Simulation summary

| compound | symmetry | theory | result |
|---|---|---|---|
| Ra3In2O5Cl2 | I4/mmm | r²SCAN | mean force-constant self-term for Ra 99 N/m; mean force-constant self-term for In 250 N/m; mean force-constant self-term for O 125 N/m; mean force-constant self-term for Cl 48 N/m |
| C10H18MnN2O8 | P21/c | r2SCAN+rVV10 | mean force-constant self-term for N 779 N/m; mean force-constant self-term for H 231 N/m; mean force-constant self-term for Mn 144 N/m; mean force-constant self-term for C 836 N/m; mean force-constant self-term for O 441 N/m |
| Sr3SnN | Pm-3m | r2SCAN+rVV10 | mean force-constant self-term for Sr 66 N/m; mean force-constant self-term for Sn 40 N/m; mean force-constant self-term for N 74 N/m |
| low cordierite Mg2Al4Si5O18 | - | r²SCAN | mean force-constant self-term for Mg 161 N/m; mean force-constant self-term for Al 474 N/m; mean force-constant self-term for Si 781 N/m; mean force-constant self-term for O 367 N/m |
| Co4SnS8 | F-43m | r²SCAN | mean force-constant self-term for Co 241 N/m; mean force-constant self-term for Sn 219 N/m; mean force-constant self-term for S 168 N/m |
| AlVSbO6 | P4_2nm | r2SCAN+U | mean force-constant self-term for Al 278 N/m; mean force-constant self-term for V 386 N/m; mean force-constant self-term for Sb 573 N/m; mean force-constant self-term for O 265 N/m |
| Sr5Ga2F16 | Ccce | r²SCAN | mean force-constant self-term for Sr 121 N/m; mean force-constant self-term for Ga 397 N/m; mean force-constant self-term for F 108 N/m |
| hexagonal LaBr3 | - | r2SCAN+rVV10 | mean force-constant self-term for La 103 N/m; mean force-constant self-term for Br 63 N/m |
| MgMnMo2N4 | P2/c | r²SCAN | mean force-constant self-term for Mg 182 N/m; mean force-constant self-term for Mn 115 N/m; mean force-constant self-term for Mo 575 N/m; mean force-constant self-term for N 260 N/m |
| KNd2NbO6 | C2/m | r²SCAN | mean force-constant self-term for K 58 N/m; mean force-constant self-term for Nd 210 N/m; mean force-constant self-term for Nb 615 N/m; mean force-constant self-term for O 185 N/m |
| ScI3 | R-3 | r2SCAN+rVV10 | mean force-constant self-term for Sc 107 N/m; mean force-constant self-term for I 62 N/m |
| cubic La2O3 | Ia-3 | r²SCAN | mean force-constant self-term for La 198 N/m; mean force-constant self-term for O 111 N/m |
| FeBr2·4H2O | P2_1/c | r2SCAN+U+rVV10 | mean force-constant self-term for Fe 158 N/m; mean force-constant self-term for O 573 N/m; mean force-constant self-term for H 265 N/m; mean force-constant self-term for Br 50 N/m |
| ordered Ba0.5Ca0.5As | P-6m2 | r2SCAN+rVV10 | mean force-constant self-term for Ba 68 N/m; mean force-constant self-term for Ca 80 N/m; mean force-constant self-term for As 89 N/m |
| plumboselite (Pb3O2(SeO3)) | Cmc2_1 | r2SCAN+rVV10 | mean force-constant self-term for Pb 142 N/m; mean force-constant self-term for Se 534 N/m; mean force-constant self-term for O 175 N/m |
| HgSnSe | P3m1 | r2SCAN+rVV10 | mean force-constant self-term for Hg 33 N/m; mean force-constant self-term for Sn 59 N/m; mean force-constant self-term for Se 48 N/m |